Computed values

At the r2SCAN meta-GGA level, Ga2In2Sb3P in #35 (1/1 superlattice) shows a density of 5.386 g/cm³, a mean distance to the nearest neighbour of 2.574 Å, a lattice constant a of 8.684 Å, a lattice constant b of 8.749 Å, a lattice constant c of 6.212 Å and a mean distance from In to its 4 nearest neighbours of 2.746 Å.
At the r2SCAN meta-GGA level, NaAgCl2 in P4/mmm (3 + 3 superlattice) shows a mean electron mass of 0.44 electron masses.
At the r²SCAN+rVV10 level, Sn2CuAu3Sb2 in #10 (1/1 superlattice) shows a density of states within about 0.4 eV of the Fermi level of 0.380 states/eV per atom.
According to SevenNet-0 (machine-learned potential), LaCuSn in P63/mmc has an energy of formation of -0.61 eV per atom.